Computed values

HSE06 on r2SCAN geometries run on GaAs (F-43m) with 6.25% of the Ga atoms replaced by Y (1.4×10²¹ cm⁻³), periodic dopants in the neutral charge state, lattice vectors of the r2SCAN-relaxed undoped host, spin-orbit effects omitted (remark: not checked against measurements) finished: band center of the lowest Y d-derived CB state above the valence-band maximum = 2.76 eV, low-energy edge of the lowest yttrium d level in the conduction band above the valence-band edge = 2.47 eV, top of the lowest Y d level in the conduction band above the valence band edge = 2.96 eV, filling fraction of the lowest-lying Y d state in the conduction band = 0.0 %, Y weight of the lowest Y d level in the conduction band = 49 %